We ran r²SCAN+U, scaled to measurement on Ba₃KSbO₆ (No. 167) and found that its energy of Mn⁴⁺'s ²E line from r2SCAN+U is 1.88 eV.

When TaGaY₂O₇ (No. 74) is calculated with r²SCAN+U, scaled to measurement, the energy of Mn⁴⁺'s ²E line from r2SCAN+U is 1.80 eV.

We ran r²SCAN+U, scaled to measurement on tantalum oxyphosphate (No. 85) and found that its energy of Mn⁴⁺'s ²E line from r2SCAN+U is 1.61 eV.

When NbMg₃LiO₆ (No. 5) (ion: Mn4+) is calculated with r²SCAN+U, scaled to measurement, the energy of Mn⁴⁺'s ²E line from r2SCAN+U is 1.84 eV.

When calcite-type aluminum orthoborate is calculated with r²SCAN+U, scaled to measurement, the energy of Mn⁴⁺'s ²E line from r2SCAN+U is 1.79 eV.

When AgTaO(SeO3)2 (Cmcm) is calculated with r²SCAN+U, scaled to measurement, the energy of Mn⁴⁺'s ²E line from r2SCAN+U is 1.83 eV.

We ran r²SCAN+U, scaled to measurement on lithium orthotantalate (No. 13) and found that its energy of Mn⁴⁺'s ²E line from r2SCAN+U is 1.75 eV.

When jadeite (NaAlSi2O6) (C2/c) is calculated with r²SCAN+U, scaled to measurement, the energy of Mn⁴⁺'s ²E line from r2SCAN+U is 1.80 eV.